Computed values

sodium orthovanadate (Na<sub>3</sub>VO<sub>4</sub>) (space group I-42m, No. 121) by r2SCAN meta-GGA -> static dielectric constant 5.0